First-principles data

F6NaV2 [Pmn21] by DFT (r2SCAN) → net moment 0.6 μB/atom
CClY [C2/m] by r2SCAN+rVV10 → net moment 0.0 μB/atom
F6GeKLi [P312] by HSEsol → net moment 0.0 μB/atom
CaLiO4V [Imma] by r2SCAN+U → net moment 0.0 μB/atom
CuFeSSe [I-4m2] by DFT (r2SCAN) → net moment 0.0 μB/atom
Li2CN2 (lithium cyanamide) [P42/mnm] by DFT (r2SCAN) → net moment 0.0 μB/atom
Cr3LiO6 [R3] by r2SCAN+U → net moment 0.7 μB/atom
F3NaPb [R3c] by DFT (r2SCAN) → net moment 0.0 μB/atom
Mg(BF4)2 (magnesium tetrafluoroborate) [P-3m1] by vdW-DF-cx → net moment 0.0 μB/atom
B2Ru3U [P6/mmm] by DFT (PBE) → net moment 0.2 μB/atom
B6Ti2W [P6/mmm] by DFT (PBE) → net moment 0.0 μB/atom
BeRe2Si3 [P3112] by DFT (r2SCAN) → net moment 0.0 μB/atom
Ca2Ni17 [R-3m] by DFT (r2SCAN) → net moment 0.5 μB/atom
Ca2Cl3MnP [P3m1] by r2SCAN+rVV10 → net moment 0.0 μB/atom
RbPbCl3 (rubidium lead trichloride) [R3c] by r2SCAN+rVV10 → net moment 0.0 μB/atom
Cr5FeMn2 [P4/mmm] by DFT (r2SCAN) → net moment 0.8 μB/atom